- Ba2La2CdO6 (I4/mmm): GGA-PBEsol volume 18.3 Å³ per atom
- AlAg (#166), -3% uniaxial strain along [1-100], other dimensions held: EAM (force field) energy relative to the unstrained cell 8.995 meV/atom, uniaxial stress, positive in tension -6.109 GPa